DFT results

| Crystal | Space group | Case | Method | Remark | Result |
|---|---|---|---|---|---|
| Mo3Ir | Pm-3n | Pd substituting for Mo, 1 in 24 | GGA-PBEsol | - | electronic density of states near the Fermi level (within about 0.4 eV) 0.946 states/eV per atom |
| Sc₆Sb₃AsSe₂ | C2/m, monoclinic | neutral Sb antisite on the Se site, supercell size: 36 atoms, reference: pure elements | r2SCAN+SOC | doubtful: it includes the strain energy of another functional's geometry | ΔE_f 1.50 eV |
| niobium diarsenide | C2/m, monoclinic | (100)-oriented surface, t_film = 4.1 Å | PET-OMat-S (machine-learned potential) | - | surface energy γ 0.90 J/m² |
| MnFe4Co2 | R3m | - | r²SCAN | - | electronic density of states near the Fermi level (within about 0.4 eV) 0.791 states/eV per atom; spin polarization near the Fermi level -60.64 %; maximum local spin moment 3.405 μB |
| L12 NbRu3 | Pm-3m | (311) surface, 3.5 Å film | HSE | - | electronic density of states near the Fermi level (within about 0.2 eV) 0.849 states/eV per atom |
| Al₅NiCo₂ | I4mm, tetragonal | (100)-oriented surface, t_film = 9.9 Å | r2SCAN+rVV10 | - | electronic density of states near the Fermi level (within about 0.2 eV) 0.500 states/eV per atom |
| Th₄PNAs₂O₂ | Pm, monoclinic | - | TASK | - | CBM effective mass 0.71 m_0 |
| Cu₂UAs₂ | P3̄m1, trigonal | (112̄0)-oriented surface, t_film = 8.0 Å | GGA-PBEsol | - | surface energy γ 1.20 J/m² |
| MnRhSe₄ | P2/m, monoclinic | nanosheet, 1 monolayer | rev-vdW-DF2 | - | calculated VBM–CBM gap 0.00 eV |
| NiPt₂Fe₃ | P4/mmm, tetragonal | (110)-oriented surface, t_film = 11.2 Å | HSE | doubtful: it includes the strain energy of another functional's geometry | surface energy γ 1.94 J/m² |
| Ga₂NP | - | (110) slab, slab thickness of about 9 Å, indexed in the ordered cell, P atoms nearest the surface replaced with Sb | sX-LDA | - | calculated VBM–CBM gap 1.82 eV |
| MgCaGe | P4/nmm, tetragonal | (100)-oriented surface, t_film = 13.1 Å | HSE | - | ionization energy 3.45 eV |
| cadmium diphosphide | Pna2₁, orthorhombic | Au-for-Cd substitution, doped with 12.5% gold | r²SCAN | - | unit-cell parameter a 9.869 Å; b lattice parameter 5.419 Å; c 5.160 Å; average bond length at the dopant site (4 nearest neighbors) 2.478 Å; ΔV/V (per-atom volumes) -1.681 % |
| HfYBa₂O₆ | Fm3̄m, cubic | Mo-for-Hf substitution, substitution level 1/4 | DFT-LDA | doubtful: it includes the strain energy of another functional's geometry | energy of substitution 0.02 eV |
| CoAgCl₃ | Cmc2₁, orthorhombic | nanosheet, 2 ML | r2SCAN+D3(BJ) | not the ground state | cleavage energy E_cl 0.22 J/m² |
| Ga₃InPAs₃ | P1, triclinic | (010)-oriented surface, t_film = 4.0 Å | DFT-LDA | - | ionization energy 5.51 eV |
| BiSnPt₂ | P6̄m2, hexagonal | neutral N interstitial, supercell of 32 atoms | r²SCAN | - | electronic density of states near the Fermi level (within about 0.4 eV) 0.389 states/eV per atom |
| In₂Ag₃AuNi₆ | P3m1, trigonal | - | PET-OMat-S (machine-learned potential) | - | elastic tensor component C44 27.92 GPa; ν (Hill average) 0.364; speed of sound (longitudinal, polycrystalline) 4.030 km/s; transverse wave speed c_T in a polycrystalline solid 1.865 km/s; elastic Debye temperature θ_D 246.9 K |
| fluorite-type platinum dialuminide | Fm3̄m, cubic | W-for-Pt substitution, substitution level 1/8 | DFT-LDA | doubtful: it includes the strain energy of another functional's geometry | energy of substitution 4.95 eV |
| Cu₂Au₃Ge | P4/mmm, tetragonal | - | GGA-PBEsol | - | min. optical phonon freq. at Γ (imag. as negative) 51.56 1/cm |
| Ni₂MgCa₂ | C2/m, monoclinic | Mn-for-Mg substitution, substitution level 1/7 | HSE | - | electronic density of states near the Fermi level (within about 0.4 eV) 0.345 states/eV per atom; spin polarization near the Fermi level -1.97 %; total spin moment per cell 4.86 μB; maximum local spin moment 4.192 μB |
| Hf6TiN7 | R-3m | O substituting for N (site 2 of 4), 4.76% O | rev-vdW-DF2 | - | electronic density of states near the Fermi level (within about 0.4 eV) 0.327 states/eV per atom |
| Mo₂Ti | I4/mmm, tetragonal | - | GGA-PBEsol | - | elastic Debye temperature θ_D 443.1 K |
| TaSe₂H | R3m, rhombohedral | - | HSE06+D3 | - | unit-cell parameter a 3.398 Å; c 20.26 Å; density ρ 8.354 g/cm³; mean NN distance 2.291 Å; mean interlayer distance 6.755 Å |
| Sn₂Cd₂PAs₃ | C2, monoclinic | - | GGA-PBEsol | - | formation enthalpy -0.08 eV atom⁻¹ |
| GaNi₂Hf₂ | P4/mbm, tetragonal | - | GGA-PBEsol | - | formation enthalpy -0.58 eV atom⁻¹ |
| AuSrSi | P6̄m2, hexagonal | - | HSE | doubtful | electronic density of states near the Fermi level (within about 0.4 eV) 0.425 states/eV per atom |
| RuMoV | P4/nmm, tetragonal | (100)-oriented surface, t_film = 6.0 Å | HSE | - | calculated VBM–CBM gap 0.00 eV |
| Zn₄SiGeO₈ | I4̄, tetragonal | - | HSE | - | strong optical absorption onset E_onset at 10 μm⁻¹ 5.551 eV; reflectance at 589 nm 6.960 %; index of refraction n for 589 nm light 1.717; extinction coefficient at 589 nm 0.000; index of refraction n for 193 nm light 1.871; extinction coefficient at 193 nm 0.217 |
| RhIrSr₆C₆P₄N₂ | Pm, monoclinic | - | PBEsol+DMFT | - | largest local d moment surviving at long times in the paramagnet 0.027 μB; maximum equal-time d-shell moment 1.252 μB |
| AuW | Pm3̄m, cubic | - | WC | doubtful: it includes the strain energy of another functional's geometry | mixing energy relative to W and Au in the Im3̄m structure 754.0 meV per atom |
| La12In3Al | P4/mmm | Sr substituting for La (site 3 of 5), 1 in 24 | r²SCAN | - | unit-cell parameter a 5.057 Å; c 20.30 Å; average bond length at the dopant site (12 nearest neighbors) 3.653 Å; ΔV/V (per-atom volumes) 0.669 % |